First-principles data

rev-vdW-DF2 predicts that CoCl(ads) on (Co,Si)-terminated CoSi(100) with N(CH3)2(ads) already present at 3.4 nm⁻² (cell cross-section 1.17 nm^2) has a closest Co(ads)–Si(surf) contact of 2.17 Å, a shortest Co_ads–Co_surf distance of 2.52 Å, a closest Cl(ads)–Co(surf) contact of 2.39 Å and a length of the Co–Cl bond in the adsorbed state of 2.19 Å.
rev-vdW-DF2 predicts that CoH(PF3)(ads) on CoSi2(110) with Co/Si termination has a closest Co(ads)–Si(surf) contact of 2.39 Å, a shortest Co_ads–Co_surf distance of 2.64 Å, a closest H(ads)–Co(surf) contact of 1.67 Å, a closest H(ads)–Si(surf) contact of 1.83 Å, a length of the Co–P bond in the adsorbed state of 2.06 Å and a length of the F–P bond in the adsorbed state of 1.58 Å.